Calculated properties

crystal & symmetry & method & remark & relative energy taking the Pm atomic ordering with 30% unlike-species pairs as zero [meV/atom] \\
\hline
HfTi$_{3}$Si$_{4}$ & P2$_{1}$/m & PW91 & doubtful: it includes the strain energy of another functional's geometry & 2.826 \\